First-principles data

According to PBE0-D3(BJ) on r2SCAN+rVV10 geometries, one He atom in bond-switch-generated a-SiO2 of normal density (at the migration bottleneck of one glass model, inside a ring with 7 Si and 7 O members, centred 2.42 Å from the nearest atom before gas insertion, tightest contact 2.46 Å from guest He to host O) (remark: the same calculation in r2SCAN+rVV10 missed its lab check on average over such films; the glass is a bond-switching model) has a permeation energy barrier ΔE_perm (top of the easiest pathway through the glass, with the free gas as zero) of 0.10 eV and a diffusion barrier (highest point on the lowest-barrier path through the glass, relative to the lowest-energy site) of 0.14 eV.

According to ωB97M-V/SMD//B3LYP-D4, the reaction of the OH⁻ anion with Ge(SiH3)2(OH)–SiH3 (model compound for SiGe) that cleaves the Ge–Si linkage in water (with 3 extra explicit water molecules and 1 M etchant, via an associative route other than the lowest route identified) (remark: this method missed its lab check; rough, as a constrained structure stands in for a saddle; ωB97M-V's barriers for Ge and SiGe are far above those from measured etch rates) has a maximum Gibbs energy rise from the reactants or any minimum to a later transition state at 25 °C of 87.4 kJ mol⁻¹.

At the transition-state theory on r2SCAN+rVV10 level, bis(dimethylamino)dimethylsilane adsorbed on β-phase Si3N4(0001) covered by 6.0 OH and 6.0 NH per nm² (slab cell with a surface area of 1.50 nm²) (remark: not checked against measurements; the slab has a lower form) shows an Arrhenius desorption activation energy of the intact molecule at 250 °C of 0.91 eV, a log10(ν_des / s⁻¹) for desorption of the intact molecule at 250 °C of 18.2, a log10 of the molecular desorption rate constant in s⁻¹ at 150 °C of 7.4, a log10 of the molecular desorption rate constant in s⁻¹ at 250 °C of 9.5, a log10 of the molecular desorption rate constant in s⁻¹ at 350 °C of 10.9 and a log10 of the molecular desorption rate constant in s⁻¹ at 450 °C of 11.8.

According to ωB97M(2)//PBE0-D3(BJ), the gas-phase reaction SnMe(NMe2)3 + NH3 → SnMe(NH2)(NMe2)2 + HNMe2 (remark: not checked against measurements; the barrier from the reactants' complex may be much higher) has an enthalpy of activation at 298 K (one step, relative to separated reactants) of 48.1 kJ mol⁻¹.

According to HSE06 ΔSCF, an O atom (bonded to 4 Hf at 2.07 to 2.30 Å; 2.1 Å from the defect's centre; 5.2 Å into the monoclinic HfO2 from the interface) at interstitial H (charge -1; 4.5 Å into the monoclinic HfO2 from the interface) in a stack of monoclinic HfO2(001) film on an amorphous SiO2 substrate (remark: atoms' shifts narrowly missed their lab check; one small model of the interface) has an O 1s binding energy shift with respect to the average peak position within the monoclinic HfO2 without the defect of -0.30 eV.

At the DFT-r2SCAN level, an O atom (bonded to 2 In and 1 Ga; 3.67 Å from the defect) at an O vacancy holding one H (charge +1; as H on metal; the missing O was bonded to 3 In and 1 Zn; nearest metals In at 1.9 Å, In at 2.5 Å, Zn at 2.6 Å, In at 2.7 Å and In at 3.3 Å) in In-Ga-Zn oxide (amorphous, 2:1:1 metal atomic ratio) (remark: such values missed their lab check; a learned potential made the glass; includes a lasting rearrangement of the glass) shows a ¹⁷O quadrupolar coupling constant C_Q of 4.84 MHz and a quadrupole asymmetry parameter η of 0.78.

According to PBEsol + Landauer transport, Zn solute at the Σ9 (221)[1-10] STGB in fcc Cu (replacing Cu, 2.61 solute atoms per nm²) (remark: the same calculation in r2SCAN missed its lab check on pure metals' clean boundaries; may not be converged) has an increase in resistance-area product over the clean boundary of -0.001 fΩ m², a resistance-area product of 0.245 fΩ m², a 1 − T̄ (T̄ = mean electron transmission probability) of 21.9 % and a Landauer conductance divided by cross-sectional area of 0.8920 ×10¹⁵ S/m².

At the r2SCAN with semicore states level, an O atom (bonded to 1 In and 3 Zn at 1.91 to 2.15 Å) in a-In-Zn-O (cation ratio In:Zn = 1:3) (undefected host, quenched structure no. 2) (remark: such values missed their lab check; a learned potential made the glass; the sign means little, as η is near 1) shows a ¹⁷O quadrupolar coupling constant C_Q of -1.57 MHz.

At the transition-state theory on ωB97M-V//r2SCAN+rVV10 level, the reaction O-AlCl2* + H2O → O-AlCl(OH)* + HCl (co-reactant's ligand exchange; following O-H* + AlCl3 → O-AlCl2* + HCl; the grafted Al is bonded to one O and one OH of the surface) on amorphous InGaZnO4 with 6.9 OH/nm² (lateral cell area of 1.16 nm²) (remark: r2SCAN+rVV10 missed its lab check on barriers; a higher saddle may lie on the way; one patch of a glass that a learned potential made; the barrier may be largely the molecule's release from another site; the products lie above the transition state) shows a log₁₀ of the first-order rate constant for reaction from the adsorbed state, in s⁻¹, at 400 °C of 5.7.

According to DFT (LDA), Hf0.25Zr0.75O2 (Pca2₁) doped with Ge at 6.25% of the cation sublattice (unstressed, one Zr23Hf7Ge2O64 special quasi-random structure, single-domain, long axis labelled 1, positive 3 along the polarization relative to the fluorite parent phase) (remark: not checked against measurements) has an elastic tensor component C11 of 354 GPa, an elastic tensor component C22 of 387 GPa, an elastic tensor component C33 of 386 GPa, an elastic tensor component C23 of 137 GPa, an elastic tensor component C13 of 118 GPa and an elastic tensor component C12 of 143 GPa.

According to RPBE//rev-vdW-DF2, the reaction Mo((CH3)3CN)2(CH3NCH2)(N(CH3)2)* → Mo((CH3)3CN)2(N(CH3)2)* + CH3NCH2* on Mo(111) (remark: the barrier may be too low, as DFT didn't follow the whole path) has an activation barrier relative to the adsorbed reactant of 0.05 eV.

According to optB88-vdW//r2SCAN+rVV10, the reaction Hacac → C5H7O2* + H* (by C-H scission, with further changes of bonds; Hacac = acetylacetone (enol)) on bare C54-TiSi2(001) (1.57 nm² cell) (remark: r2SCAN+rVV10 missed its lab check on barriers; the slab has a lower form) has an activation energy from the adsorbed state of 1.50 eV and a transition-state energy relative to the separated reactants of -0.88 eV.

According to HSE06 on r2SCAN geometries, an O atom (bonded to 2 In and 1 Zn; 2.47 Å from the defect) at an O vacancy holding two H (charge +2; as one H on metal and a hydroxyl; the missing O was bonded to 3 In; nearest metals In at 2.0 Å, In at 2.3 Å, In at 2.6 Å, In at 2.9 Å and In at 3.3 Å) in In-Ga-Zn oxide (amorphous, 5:1:6 metal atomic ratio) (remark: such values missed their lab check; a learned potential made the glass) has a ¹⁷O quadrupolar coupling constant C_Q of -5.33 MHz.

At the DD-PBE0 level, O vacancy in amorphous In–Ga–O with a cation ratio In:Ga of 2:1 (180-atom model no. 4) (remark: a learned potential made the glass; not checked against measurements) shows a thermodynamic (+2/0) level measured downwards from the conduction band minimum, with the site optimized separately for each charge state of -0.30 eV.

According to r2SCAN+rVV10, wurtzite GaN with La on 16.7% of the cation sites ((0001) film at -1% biaxial strain, one quasi-random Ga40La8N48 cell, lowest unconstrained path found for polarization reversal in 48 formula units) (remark: not checked against measurements) has a polarisation switching barrier of 78.5 meV per formula unit.

At the r2SCAN+rVV10 level, samarium-doped tetragonal ZrO2 (space group P42/nmc) with Sm on 12.5% of its cation sites and compensating vacancies on 3.12% of its O sites (0 GPa, Zr28Sm4O62 quasirandom supercell, single configuration) (remark: the cell is held, and may deform if free) shows a ⟨Z*⟩ of Sm of 4.10 e, a ⟨Z*⟩ of Zr of 5.39 e and a ⟨Z*⟩ of O of -2.70 e.